Formula; Space group; System; Method; Result
MoWS2Se2; P3m1; -; PBE+D3(BJ); "ρ_calc 7.513 g/cm^3; nearest-neighbor distance averaged over all atoms 2.448 angstrom; cell parameter a 3.214 angstrom; lattice constant c 12.40 angstrom; ⟨d⟩ from the W site to its 6 NNs 2.472 angstrom"
TaCrCN; Pmm2; under an applied pressure of 4 GPa; MACE-MPA-0 (machine-learned potential); cell volume per atom 9.6 Å³ per atom
BaSrHf2O6; P4/mmm; under an applied pressure of 3 GPa; GGA-PBE; bulk elastic modulus 174 GPa
Hf5CN4; R-3m; uniaxial strain ε = -2% along [0001]; SevenNet-l3i5 (machine-learned potential); cell volume per atom 11.8 Å³ per atom